Calculations on cubic Li$_{3}$Sb with PBE+D3 yield a lowest optical phonon at the zone centre (negative if imaginary) of 186.9 cm⁻¹. Calculations on AlAsO$_{3}$ (space group R3m, No. 160) (under 4.5 GPa) with DFT-PBE yield a lattice constant a of 5.308 Å, a lattice constant c of 6.885 Å, a density of 4.445 g/cm³, a mean distance to the nearest neighbour of 1.848 Å, a shortest distance from O to its first shell of neighbours of 1.843 Å and a longest distance from O to its first shell of neighbours of 2.031 Å. Calculations on SnGeO4 (space group Cmmm) (+4.5% uniaxial strain along [100]) with DFT (LDA) yield a calculated smallest direct gap of 0.921 eV. Calculations on Cd3SSe2 (space group Imm2) with DFT (LDA) yield a calculated band gap of 0.5 eV. Calculations on PtPdAu2 (space group P2/m) with SevenNet-0 (machine-learned potential) yield a formation energy of 0.0 eV per atom. With DFT (LDA), we obtain for SSe$_{3}$W$_{2}$ (space group P3m1, No. 156) a calculated band gap of 0.7 eV. With PET-OMat-S (machine-learned potential), we obtain for a 2D slab of tungsten selenide (WSe$_{2}$) (strained +1% along both in-plane axes) an energy relative to the unstrained cell of 2.691 meV/atom and a mean in-plane stress, positive in tension of 1.325 N/m. With DFT-PBEsol, we obtain for hafnium vanadium titanium oxide (HfVTi$_{2}$O$_{8}$) (space group Cmm2, No. 35) a largest spin moment on one atom of 0.882 μB. With revTPSS, we obtain for As2O3 (space group P-3m1) a calculated band gap of 0.7 eV. Measurements on As2O3 (phase not stated) find a band gap of 4.0 eV. Calculations on Sn2CGe (space group P3m1) with DFT-PBE yield a density of 5.917 g/cm³, a mean distance to the nearest neighbour of 2.345 Å, a lattice constant a of 3.945 Å, a lattice constant c of 6.706 Å and a mean distance from the Sn site to its first shell of neighbours of 2.325 Å. Calculations on C$_{4}$HfNbSi$_{2}$ (space group P3m1, No. 156) (-0.75% [0001] uniaxial strain) with optB88-vdW yield a density of states within about 0.4 eV of the Fermi level of 0.272 states/eV per atom, an energy relative to the unstrained cell of 0.572 meV/atom and a uniaxial stress, positive in tension of -1.867 GPa. With DFT-PBE, we obtain for lanthanum titanium bismuth oxide (LaTiBiO$_{6}$) (space group P312, No. 149) an elastic constant C33 of 140.4 GPa, an elastic constant C44 of 48.45 GPa, a Poisson's ratio (Hill average) of 0.334, a longitudinal speed of sound in a polycrystal of 5.396 km/s, a transverse speed of sound in a polycrystal of 2.696 km/s and an elastic Debye temperature of 367.8 K. Calculations on tungsten molybdenum sulfide (WMoS$_{4}$) (space group P$\bar{6}$m2, No. 187) (+1.5% equibiaxial strain in (0001)) with DFT-PBE yield an electron effective mass of 0.65 electron masses. Calculations on Li2Be2CS (space group P4mm) with PBE+D3(BJ) yield a formation energy of -0.5 eV per atom. Calculations on S$_{3}$SeTaW (space group P3m1, No. 156) with MACE-MPA-0 (machine-learned potential) (remark: doubtful: it includes the strain energy of another functional's geometry) yield a formation energy of -0.8 eV per atom. Calculations on a 2D slab of vanadium tungsten selenide (VWSe$_{4}$) with vdW-DF-cx yield a work function of 5.5 eV. With HSE06@PBE, we obtain for GaAlAsSb (space group R3m) (+4.5% shear strain between [1-100] and [11-20]) a calculated smallest direct gap of 0.824 eV. Calculations on PtPd3SiGe3 (space group Pm) (+1% biaxial strain in the (001) plane) with MS2 yield a density of states within about 0.2 eV of the Fermi level of 0.255 states/eV per atom. Calculations on chromium oxide (CrO$_{3}$) (space group Ama2, No. 40) with PBE+D3(BJ) yield a lowest optical phonon at the zone centre (negative if imaginary) of 75.50 cm⁻¹, a mean electronic relative permittivity of 4.175 and a long-wavelength refractive index (mean over directions) of 2.043. Experiment gives CrO3 (Ama2) a refractive index of 1.722 (film, at 248 nm). Calculations on palladium platinum sulfide (PdPtS$_{2}$) (space group C2/m, No. 12) with PBE+D3(BJ) yield a formation energy of -0.3 eV per atom. Calculations on the Ti-Co-Bi compound TiCoBi (space group F$\bar{4}$3m, No. 216) with WC yield a volume of 18 Å³ per atom. With DFT (LDA), we obtain for WS2 (space group P63/mmc) (+1% biaxial strain in the (0001) plane) a lowest optical phonon at the zone centre (negative if imaginary) of 30.72 cm⁻¹. Calculations on SbB2N3 (space group Cm) with DFT-PBE yield a calculated band gap of 0.7 eV. Calculations on MnFe2CoNi8 (space group C2/m) (-1% uniaxial strain along [100]) with DFT-PBEsol yield a density of states within about 0.4 eV of the Fermi level of 0.893 states/eV per atom, a spin polarisation near the Fermi level of -35.60 % and a largest spin moment on one atom of 3.087 μB.